Simulation summary

Mg₂CdZnSe₄ (P-4m2, tetragonal) | DFT (PBEsol) | elastic constant C13 45.39 GPa | elastic constant C33 66.89 GPa | elastic constant C44 23.46 GPa | Poisson's ratio (Hill average) 0.352 | longitudinal speed of sound in a polycrystal 4.137 km/s | transverse speed of sound in a polycrystal 1.976 km/s
NaRb2TeF (P4/mmm) | DFT (PBEsol) | elastic constant C13 15.67 GPa | elastic constant C33 33.45 GPa | elastic constant C44 18.48 GPa | Poisson's ratio (Hill average) 0.269 | longitudinal speed of sound in a polycrystal 3.176 km/s | transverse speed of sound in a polycrystal 1.785 km/s
Sr₃In (P4/mmm, tetragonal) | DFT (PBEsol) | elastic constant C13 14.57 GPa | elastic constant C33 21.77 GPa | elastic constant C44 13.79 GPa | Drude plasma energy (mean over directions) 3.111 eV | Drude plasma energy (in the basal plane) 3.132 eV | Drude plasma energy (along c) 3.070 eV
TiIrRhAl (I-4m2) | DFT (PBEsol) | elastic constant C13 171.2 GPa | elastic constant C33 351.0 GPa | elastic constant C44 120.2 GPa | Poisson's ratio (Hill average) 0.288 | longitudinal speed of sound in a polycrystal 5.935 km/s | transverse speed of sound in a polycrystal 3.238 km/s
Rb₂CdGeS₄ (I-4, tetragonal) | HSE06 hybrid DFT | elastic constant C13 20.92 GPa | elastic constant C33 24.78 GPa | elastic constant C44 12.89 GPa | Poisson's ratio (Hill average) 0.354 | longitudinal speed of sound in a polycrystal 3.365 km/s | transverse speed of sound in a polycrystal 1.599 km/s
Pd2InAl (P4/mmm) | DFT (PBEsol) | elastic constant C13 125.3 GPa | elastic constant C33 188.3 GPa | elastic constant C44 60.29 GPa | Poisson's ratio (Hill average) 0.360 | longitudinal speed of sound in a polycrystal 4.712 km/s | transverse speed of sound in a polycrystal 2.206 km/s
ZrIrGe (P-6m2, hexagonal) | HSE06 hybrid DFT | elastic constant C13 110.3 GPa | elastic constant C33 270.7 GPa | elastic constant C44 87.27 GPa | Poisson's ratio (Hill average) 0.294 | longitudinal speed of sound in a polycrystal 5.246 km/s | transverse speed of sound in a polycrystal 2.836 km/s
MgBe₂Zn₂Se₅ (R3m, rhombohedral) | DFT (PBEsol) | elastic constant C13 38.37 GPa | elastic constant C33 134.5 GPa | elastic constant C44 20.36 GPa | Poisson's ratio (Hill average) 0.313 | longitudinal speed of sound in a polycrystal 4.732 km/s | transverse speed of sound in a polycrystal 2.469 km/s